Simulation summary

crystal; symmetry; functional; result
Tb2CoGe2 (terbium cobalt germanide); C2/m; r2SCAN; "free-carrier plasma frequency 1.86 eV; root mean square (RMS) electron velocity on the Fermi surface 2.36 ×10⁵ m/s; bulk resistivity × electron mean free path 36.2 ×10⁻¹⁶ Ω m²; minimum plasma frequency 1.70 eV; maximum Drude plasma frequency 2.09 eV; figure of merit ρλ along the optimal transport axis 28.3 ×10⁻¹⁶ Ω m²"
intermetallic Au4Ga2Sn; Cmmm; r2SCAN; "free-carrier plasma frequency 6.65 eV; root mean square (RMS) electron velocity on the Fermi surface 9.95 ×10⁵ m/s; bulk resistivity × electron mean free path 11.6 ×10⁻¹⁶ Ω m²; minimum plasma frequency 6.47 eV; maximum Drude plasma frequency 6.82 eV; figure of merit ρλ along the optimal transport axis 10.8 ×10⁻¹⁶ Ω m²"
intermetallic Sc5MgZr4; P4/mmm; r2SCAN; "free-carrier plasma frequency 2.76 eV; root mean square (RMS) electron velocity on the Fermi surface 2.53 ×10⁵ m/s; bulk resistivity × electron mean free path 18.7 ×10⁻¹⁶ Ω m²; minimum plasma frequency 1.25 eV; maximum Drude plasma frequency 3.26 eV; figure of merit ρλ along the optimal transport axis 13.5 ×10⁻¹⁶ Ω m²"
intermetallic HfNbV4; F-43m; r2SCAN; "free-carrier plasma frequency 3.22 eV; root mean square (RMS) electron velocity on the Fermi surface 2.10 ×10⁵ m/s; bulk resistivity × electron mean free path 11.8 ×10⁻¹⁶ Ω m²; transport spin polarization P_t -1 %"
DyZn3; Pnma; r2SCAN; "free-carrier plasma frequency 3.74 eV; root mean square (RMS) electron velocity on the Fermi surface 4.80 ×10⁵ m/s; bulk resistivity × electron mean free path 17.8 ×10⁻¹⁶ Ω m²; minimum plasma frequency 3.26 eV; maximum Drude plasma frequency 4.17 eV; figure of merit ρλ along the optimal transport axis 14.1 ×10⁻¹⁶ Ω m²"
Co2Pd9Pt; P4/mmm; r2SCAN; "free-carrier plasma frequency 5.02 eV; root mean square (RMS) electron velocity on the Fermi surface 3.79 ×10⁵ m/s; bulk resistivity × electron mean free path 9.71 ×10⁻¹⁶ Ω m²; minimum plasma frequency 4.53 eV; maximum Drude plasma frequency 5.25 eV; figure of merit ρλ along the optimal transport axis 8.72 ×10⁻¹⁶ Ω m²"
Y5Au2; C2/c; r2SCAN; "free-carrier plasma frequency 1.46 eV; root mean square (RMS) electron velocity on the Fermi surface 1.74 ×10⁵ m/s; bulk resistivity × electron mean free path 44.2 ×10⁻¹⁶ Ω m²; minimum plasma frequency 1.08 eV; maximum Drude plasma frequency 1.83 eV; figure of merit ρλ along the optimal transport axis 29.8 ×10⁻¹⁶ Ω m²"
TlCuScS3; P21/m; r2SCAN; "free-carrier plasma frequency 1.90 eV; root mean square (RMS) electron velocity on the Fermi surface 2.71 ×10⁵ m/s; bulk resistivity × electron mean free path 38.1 ×10⁻¹⁶ Ω m²; minimum plasma frequency 1.02 eV; maximum Drude plasma frequency 2.72 eV; figure of merit ρλ along the optimal transport axis 18.6 ×10⁻¹⁶ Ω m²"